Computed values

r2SCAN+rVV10 gives ZnNbF₆ (Pnma, orthorhombic) (remark: the magnetic order is undecided) a magnetic moment of 0.00 μB/atom.
r2SCANh gives KNaMo₂O₆ (P4/mmm, tetragonal) a magnetic moment of 0.00 μB/atom.
r2SCAN meta-GGA predicts that KBaFe₃CoAs₄ (Ccc2, orthorhombic) has a magnetic moment of 0.00 μB/atom.
r2SCAN+rVV10 predicts that SO (P-1, triclinic) has a magnetic moment of 0.00 μB/atom.
r2SCAN meta-GGA predicts that SrAu₅Al₂As (Pmma, orthorhombic) has a magnetic moment of 0.00 μB/atom.
r2SCAN meta-GGA predicts that SrCoO₂ (Pca2₁, orthorhombic) has a magnetic moment of 0.00 μB/atom.
r2SCAN meta-GGA gives MgRu₅ (C2, monoclinic) a magnetic moment of 0.00 μB/atom.
r2SCAN meta-GGA gives BaIrTe₃ (P6₃/mmc, hexagonal) a magnetic moment of 0.00 μB/atom.
r2SCAN+rVV10 gives NiCu₄P₂ (P6₃cm, hexagonal) a magnetic moment of 0.00 μB/atom.
r2SCAN meta-GGA predicts that MoNi₂Cu (P4/mmm, tetragonal) has a magnetic moment of 0.00 μB/atom.
r2SCAN+U gives Mg5VO6 (P-3m1) a magnetic moment of 0.00 μB/atom.
r2SCAN+rVV10 gives Ta2NiO4Se2 (P-1) a magnetic moment of 0.00 μB/atom.
r2SCAN+rVV10 predicts that K18BiP5 (Cm) has a magnetic moment of 0.00 μB/atom.
r2SCAN+U predicts that AgFe₄F₁₄ (P-1, triclinic) has a magnetic moment of 0.00 μB/atom.
r2SCAN+rVV10 predicts that Zn2InCrS5 (P21/c) (remark: the magnetic order is undecided) has a magnetic moment of 0.33 μB/atom.
r2SCAN meta-GGA predicts that SrTi3Au5 (P21/m) has a magnetic moment of 0.00 μB/atom.